Computed values

Formula & Case & Method & Remark & Result \\
\hline
amorphous oxide of In and Zn in the atomic ratio 1:3 & O atom (neighbours Zn at 2.00 Å (which has 4 O), Zn at 2.00 Å (4 O), Zn at 2.09 Å (4 O), In at 2.16 Å (5 O); 3.21 Å from the defect) at an O vacancy (charge 0; the missing O was bonded to 2 In and 2 Zn; nearest metals In at 1.5 Å, In at 2.0 Å, Zn at 2.5 Å, Zn at 2.9 Å and Zn at 3.0 Å) & r2SCAN ΔSCF & not checked against measurements; a learned potential made the glass; includes a lasting rearrangement of the glass & core-level O 1s binding-energy shift (relative to its element's mean in the defect-free film) 0.80 eV \\
P21/c monoclinic phase of Hf0.5Zr0.5O2 with Ge dopants on 3.12% of cation sites and Ce co-dopants on 3.12% & fully relaxed, single Hf15Zr15GeCeO64 SQS & GGA-PBEsol & not checked against measurements & shortest edge of the pseudocubic cell 5.119 Å; middle edge of the pseudocubic cell 5.177 Å; longest edge of the pseudocubic cell 5.315 Å \\
gaseous EtNH2 & name: ethylamine & binary-encounter-Bethe (BEB) theory on G0W0 levels//ωB97X-D3(BJ) & not checked against measurements & total electron-impact ionization cross section at 70 eV 8.77 Å²; total electron-impact ionization cross section at 100 eV 8.58 Å²; total electron-impact ionization cross section at 200 eV 6.83 Å²; total electron-impact ionization cross section at 500 eV 4.01 Å²; total electron-impact ionization cross section at 1000 eV 2.43 Å² \\
CH3C(CH2)CH2* → CH3C(CH)CH2* + H* on Al/Cu-terminated η2-CuAl(001) (axes b < c < a) & - & r2SCAN+rVV10//rev-vdW-DF2 & not checked against measurements & reaction energy (each species adsorbed separately) 0.63 eV \\